crystal, system, theory, remark, result
Ge vacancy near the heterointerface of Si0.75Ge0.25 coherently grown on Si(001), "4.9 Å into Si0.75Ge0.25 from interface no. 1, site having 1 Ge and 3 Si atoms as bonding partners", HSE06 hybrid DFT, one site in one model; this method missed its lab check; includes rebonding, "defect transition level above the valence band of Si0.75Ge0.25 for charge -1 → -2, without lattice relaxation after the transition 0.98 eV; Franck-Condon relaxation energy in charge state -2 after the vertical transition from -1 0.26 eV; defect transition level above the valence band of Si0.75Ge0.25 for charge -2 → -1, without lattice relaxation after the transition 0.44 eV; Franck-Condon relaxation energy in charge state -1 after the vertical transition from -2 0.28 eV; 1D configuration coordinate offset ΔQ, charge states -1/-2 6.9 amu^½ Å"
O vacancy near the interface of SiO2 on Si0.75Ge0.25(001) strained to Si, "depth 0.2 Å in Si0.75Ge0.25 from interface 2, 2 Si nearest neighbours", HSE06 hybrid DFT, one site in one model; one charge is only metastable; a charge may be bound only by the small cell; this method missed its lab check, "defect transition level above the valence band of Si0.75Ge0.25 for charge +1 → 0, without lattice relaxation after the transition -0.22 eV; Franck-Condon relaxation energy in charge state 0 after the vertical transition from +1 0.79 eV; 1D configuration coordinate offset ΔQ, charge states +1/0 4.4 amu^½ Å"